Simulation summary

| Crystal | Symmetry | System | Functional | Remark | Distance between Co and its nearest neighbor N in the +2 charge state [Å] | off-center displacement of Co (charge state +2) [Å] | Distance between Co and its nearest neighbor N in the +1 charge state [Å] | off-center displacement of Co (charge state +1) [Å] |
|---|---|---|---|---|---|---|---|---|
| Si2CN4 | Aea2 | Co-for-Si substitution | DFT-r2SCAN | this charge state isn't settled | 1.72 | 0.08 | 1.73 | 0.07 |